At the PBEsol on HSE06 geometries level, a pair made of boron on the carbon site and boron on the carbon site in 3C-SiC (3C polytype, charge -1, spin 1/2, about C2v symmetry, nucleus: C with 4 Si at 1.88 to 1.89 Å, 6.19 Å from the atom with the most spin, mean of 2 alike) shows an isotropic ¹³C hyperfine coupling constant of 1.52 MHz, an anisotropic ¹³C HFC A_aniso (A∥ = A_iso + 2A_aniso) of 1.46 MHz and a Voronoi spin population of the atom of 0.013 electrons. At the DD-PBE0 on HSE06 geometries level, Au on C's site in C (Fd-3m) (charge 0, spin 3/2, about Td symmetry, nucleus: C with 4 C at 1.54 to 1.56 Å, 2.96 Å from the atom with the most spin, mean of 12 alike) shows an isotropic ¹³C hyperfine coupling constant of 4.01 MHz, an anisotropic ¹³C HFC A_aniso (A∥ = A_iso + 2A_aniso) of -0.40 MHz and a Voronoi spin population of the atom of 0.017 electrons.